Calculated properties

r2SCAN run on polar orthorhombic (Pca21) ZrO2 with Lu on 6.25% of the cation sites and compensating vacancies on 1.56% of the O sites, (111) film at +2% biaxial strain, one quasi-random Zr30Lu2O63 cell (remark: not checked against measurements) finished: a-axis lattice constant = 5.331 Å, b lattice parameter = 5.123 Å, cell length c = 5.152 Å
LDA run on AlN (wurtzite), Ca content 8.33% and Zr content 8.33% of cation sites, (0001) thin film under +2% biaxial strain, one quasirandom Al40Ca4Zr4N48 supercell (remark: not checked against measurements) finished: a-axis lattice constant = 3.253 Å, cell length c = 4.908 Å
r2SCAN run on CaAu (Cmcm), axes a < c < b finished: cell parameter a = 3.989 Å, b lattice parameter = 11.037 Å, cell length c = 4.579 Å
HSE06 run on wurtzite GaN with Mg on 12.5% of the cation sites and Si on 12.5% of the cation sites, stress-free, one quasi-random Ga36Mg6Si6N48 cell (remark: not checked against measurements) finished: a-axis lattice constant = 3.174 Å, cell length c = 5.144 Å
PBEsol run on AlN (wurtzite), Mg content 6.25% and Mo content 2.08% of cation sites, cell and ions relaxed to zero stress, single Al44Mg3MoN48 SQS cell (remark: not checked against measurements) finished: a-axis lattice constant = 3.138 Å, cell length c = 4.994 Å
r2SCAN+rVV10 run on polar orthorhombic (Pca21) Hf0.5Zr0.5O2 with Ga on 12.5% of the cation sites and compensating vacancies on 3.12% of the O sites, stress-free, one quasi-random Hf14Zr14Ga4O62 cell (remark: not checked against measurements) finished: a-axis lattice constant = 5.251 Å, b lattice parameter = 5.015 Å, cell length c = 5.060 Å
PBEsol run on GaN (wurtzite), Zn content 25% and Ti content 25% of cation sites, cell and ions relaxed to zero stress, single Ga24Zn12Ti12N48 SQS cell (remark: not checked against measurements) finished: a-axis lattice constant = 3.223 Å, cell length c = 5.186 Å
r2SCAN+rVV10 run on rock salt AlN with Yb on 8.33% of the cation sites, stress-free, one quasi-random Al44Yb4N48 cell (remark: not checked against measurements) finished: a-axis lattice constant = 4.119 Å
r2SCAN+rVV10 run on (Y + Ta)-doped rutile TiO2 (16-f.u. cell, Ti sites substituted with 1 Y and 1 Ta), lowest-energy configuration found, relaxed to zero stress, space group Cm, parent rutile axes with a ≤ b (remark: not checked against measurements; the rutile cell can't hold a distortion that may lower it) finished: a-axis lattice constant = 4.623 Å, b-axis lattice constant = 4.623 Å, unit-cell dimension c = 2.996 Å, V/f.u. = 32.02 Å³, maximum absolute deviation of the lattice angles α, β, γ from 90° = 0.4 °
LDA run on La/Cl co-substituted polar orthorhombic ZrO2, La at 3.12% of the cation sublattice and Cl at 1.56% of the anion sublattice, cell and ions relaxed to zero stress, single Zr31LaO63Cl SQS cell (remark: not checked against measurements) finished: a-axis lattice constant = 5.243 Å, b lattice parameter = 5.053 Å, cell length c = 5.059 Å
r2SCAN run on magnesium and zirconium co-doped AlN, hexagonal BN-like polymorph with planarity enforced, 25% and 25% of cation sites respectively, cell and ions relaxed to zero stress, single Al24Mg12Zr12N48 SQS cell (remark: not checked against measurements) finished: a-axis lattice constant = 3.495 Å, cell length c = 4.365 Å
LDA run on anatase TiO2:Y (2 Y replacing Ti, 1 O vacancy, 16-formula-unit cell), most stable configuration found, fully relaxed, Pm symmetry, ideal anatase axes, a ≤ b (remark: not checked against measurements; the anatase cell is probably only metastable) finished: a-axis lattice constant = 3.766 Å, b-axis lattice constant = 3.776 Å, unit-cell dimension c = 9.835 Å, V/f.u. = 34.96 Å³, maximum absolute deviation of the lattice angles α, β, γ from 90° = 0.1 °
r2SCAN+rVV10 run on polar orthorhombic (Pca21) Hf0.5Zr0.5O2 with Sb on 18.8% of the cation sites and compensating vacancies on 4.69% of the O sites, cell and ions relaxed to zero stress, single Hf13Zr13Sb6O61 SQS cell (remark: not checked against measurements) finished: a-axis lattice constant = 5.325 Å, b lattice parameter = 5.084 Å, cell length c = 5.121 Å
r2SCAN run on wurtzite AlN containing 50 at.% chromium relative to total cations, cell and ions relaxed to zero stress, single Al24Cr24N48 SQS cell (remark: not checked against measurements; an electronic state is unsure) finished: a-axis lattice constant = 3.247 Å, cell length c = 4.706 Å
PBEsol run on r-TiO2 (rutile phase), (111) film strained 25% of the way to the lattice of RuO2, space group Imma, the ideal rutile cell's axes a ≤ b (remark: not checked against measurements) finished: a-axis lattice constant = 4.580 Å, b-axis lattice constant = 4.580 Å, unit-cell dimension c = 2.946 Å, V/f.u. = 30.89 Å³, maximum absolute deviation of the lattice angles α, β, γ from 90° = 0.5 °
r2SCAN+rVV10 run on cation-codoped polar orthorhombic ZrO2 containing La (6.25% of cation sites) and Nb (6.25% of cation sites), (001) thin film under 0% biaxial strain, one quasirandom Zr28La2Nb2O64 supercell (remark: not checked against measurements) finished: a-axis lattice constant = 5.293 Å, b lattice parameter = 5.097 Å, cell length c = 5.117 Å